DFT results

Within r2SCAN+rVV10, a nitrogen adatom on copper (110) is found to have a distance to the nearest Cu atom (at its lowest site) of 1.94 Å, a height above the clean surface's outermost atom (at its lowest site) of 0.51 Å, a Bader charge (at its lowest site) of -1.17 e and a magnitude of its Hirshfeld spin moment (at its lowest site) of 0.00 μB.